| formula | space group | theory | result |
|---|---|---|---|
| orthorhombic C$_{2}$H$_{2}$F$_{3}$NO | P2$_{1}$2$_{1}$2$_{1}$ | r²SCAN+rVV10 | average Bader volume of C 4.4 Å3; average Bader volume of H 3.9 Å3; average Bader volume of O 17.0 Å3; average Bader volume of N 13.6 Å3; average Bader volume of F 14.4 Å3 |
| Cr5Se8 | C2/m | r2SCAN meta-GGA | average Bader volume of Cr 10.6 Å3; average Bader volume of Se 28.5 Å3 |
| monoclinic Ag$_{2}$O$_{7}$P$_{2}$ | C2/c | r2SCAN meta-GGA | average Bader volume of Ag 17.6 Å3; average Bader volume of P 2.9 Å3; average Bader volume of O 15.3 Å3 |
| tetragonal NiPd$_{4}$Sc$_{5}$ | P4/mmm | r2SCAN meta-GGA | average Bader volume of Sc 10.9 Å3; average Bader volume of Ni 21.4 Å3; average Bader volume of Pd 24.6 Å3 |
| ScZr4Zn5 | P4/mmm | r2SCAN meta-GGA | average Bader volume of Sc 12.1 Å3; average Bader volume of Zr 17.0 Å3; average Bader volume of Zn 20.7 Å3 |
| Y2RhZn2 | C2/c | r2SCAN meta-GGA | average Bader volume of Y 16.9 Å3; average Bader volume of Rh 27.1 Å3; average Bader volume of Zn 20.8 Å3 |
| MgTaRu2 | Fm-3m | r2SCAN meta-GGA | average Bader volume of Mg 4.8 Å3; average Bader volume of Ta 14.0 Å3; average Bader volume of Ru 20.7 Å3 |
| EuMoF6 | R-3 | r²SCAN+U | average Bader volume of Eu 16.4 Å3; average Bader volume of Mo 12.2 Å3; average Bader volume of F 17.1 Å3 |